indium gallium oxide (amorphous, 1 In per 2 Ga), Ga atom (bonded to 4 O; 2.50 Å from the defect) at interstitial H (charge -1; as a hydroxyl; nearest metals Ga at 2.5 Å, Ga at 2.6 Å, In at 2.7 Å, In at 3.2 Å and Ga at 3.2 Å) by r²SCAN (remark: such values missed their lab check; a learned potential made the glass; metals trap two of the electrons, and in HSE06 such forms are almost never as stable as charge +1) => quadrupole coupling C_Q of ⁷¹Ga -18.4 MHz, field-gradient asymmetry η 0.57
amorphous In-Ga-Zn oxide (In:Ga:Zn = 3:1:2), Ga atom (bonded to 4 O; 3.73 Å from the defect) at interstitial H (charge -1; as H on metal; nearest metals Ga at 1.7 Å, In at 1.9 Å, In at 2.3 Å, Zn at 3.2 Å and Ga at 3.5 Å) by LAK on r²SCAN geometries (remark: such values missed their lab check; a learned potential made the glass; usually not the lowest form at this charge; the sign means little, as η is near 1) => quadrupole coupling C_Q of ⁷¹Ga 8.1 MHz
amorphous Ga2O3, Ga atom (bonded to 4 O at 1.77 to 1.90 Å), pristine, quenched model 8 by r²SCAN with semicore states (remark: such values missed their lab check; a learned potential made the glass) => quadrupole coupling C_Q of ⁷¹Ga 21.5 MHz
gallium zinc oxide (amorphous, 5 Ga per 1 Zn), Ga atom (bonded to 4 O; 2.95 Å from the defect) at interstitial H (charge +1; as a hydroxyl; nearest metals Ga at 2.3 Å, Zn at 2.3 Å, Ga at 2.7 Å, Ga at 3.0 Å and Ga at 3.6 Å) by HSE06 on r²SCAN geometries (remark: such values missed their lab check; a learned potential made the glass) => quadrupole coupling C_Q of ⁷¹Ga 22.9 MHz
a-In–Ga–Zn–O with cation ratio In:Ga:Zn = 1:4:1, Ga atom (bonded to 5 O; to 4 O without the defect; 2.39 Å from the defect) at an O vacancy holding two H (charge +2; as one H on metal and a hydroxyl; the missing O was bonded to 2 Ga and 1 Zn; nearest metals Ga at 1.8 Å, Ga at 1.9 Å, Zn at 2.6 Å, Ga at 2.9 Å and Ga at 3.7 Å) by r²SCAN (remark: such values missed their lab check; a learned potential made the glass) => quadrupole coupling C_Q of ⁷¹Ga -22.7 MHz, field-gradient asymmetry η 0.48
gallium zinc oxide (amorphous, 2 Ga per 1 Zn), Ga atom (bonded to 4 O; 3.07 Å from the defect) at interstitial H (charge +1; as a hydroxyl; nearest metals Ga at 2.5 Å, Ga at 2.6 Å, Ga at 2.7 Å, Zn at 2.9 Å and Ga at 2.9 Å) by LAK on r²SCAN geometries (remark: such values missed their lab check; a learned potential made the glass; includes a lasting rearrangement of the glass; the sign means little, as η is near 1) => quadrupole coupling C_Q of ⁷¹Ga 9.8 MHz
gallium zinc oxide (amorphous, 1 Ga per 1 Zn), Ga atom (bonded to 4 O at 1.83 to 1.87 Å) (the higher in coupling of 2 such), pristine, quenched model 7 by r²SCAN with semicore states (remark: such values missed their lab check; a learned potential made the glass) => quadrupole coupling C_Q of ⁷¹Ga 19.8 MHz
amorphous In-Ga oxide (In:Ga = 1:1), Ga atom (bonded to 4 O at 1.83 to 1.85 Å), defect-free, quenched sample 5 by LAK on r²SCAN geometries (remark: such values missed their lab check; a learned potential made the glass) => quadrupole coupling C_Q of ⁷¹Ga -7.0 MHz
a-In–Ga–Zn–O with cation ratio In:Ga:Zn = 1:1:2, Ga atom (bonded to 5 O; to 4 O without the defect; 3.52 Å from the defect) at an O vacancy with one H 4.8 Å away (charge -1; as H on metal; the missing O was bonded to 1 In and 2 Zn; the metals nearest to the vacant site are In at 1.4 Å, Zn at 2.0 Å, Zn at 2.5 Å, Zn at 3.1 Å and Zn at 3.3 Å) by r²SCAN (remark: such values missed their lab check; a learned potential made the glass; metals trap two of the electrons, and in HSE06 such forms are almost never as stable as charge +1) => quadrupole coupling C_Q of ⁷¹Ga -11.4 MHz, field-gradient asymmetry η 0.38
indium gallium oxide (amorphous, 3 In per 1 Ga), Ga atom (bonded to 4 O; 3.59 Å from the defect) at two interstitial H from a split H2 (charge 0; as one H on metal and a hydroxyl; the metals nearest to either H are In at 1.9 Å, In at 2.4 Å, Ga at 2.4 Å, In at 2.5 Å and In at 2.9 Å) by HSE06 on r²SCAN geometries (remark: such values missed their lab check; a learned potential made the glass; the sign means little, as η is near 1) => quadrupole coupling C_Q of ⁷¹Ga 21.3 MHz
a-In–Ga–Zn–O with cation ratio In:Ga:Zn = 3:1:1, Ga atom (bonded to 4 O at 1.81 to 1.88 Å), pristine, quenched model 8 by LAK on r²SCAN geometries (remark: such values missed their lab check; a learned potential made the glass) => quadrupole coupling C_Q of ⁷¹Ga -14.3 MHz
a-In–Ga–Zn–O with cation ratio In:Ga:Zn = 2:1:1, Ga atom (bonded to 5 O; 3.81 Å from the defect) at an O vacancy holding one H (charge -1; as H on metal; the missing O was bonded to 1 In, 1 Ga and 1 Zn; nearest metals Zn at 1.5 Å, Ga at 1.8 Å, In at 2.0 Å, Ga at 2.7 Å and Zn at 3.5 Å) by HSE06 on r²SCAN geometries (remark: such values missed their lab check; a learned potential made the glass; the structure isn't a minimum in HSE06; it may ionize in a larger cell; metals trap two of the electrons, and in HSE06 such forms are almost never as stable as charge +1) => quadrupole coupling C_Q of ⁷¹Ga -8.7 MHz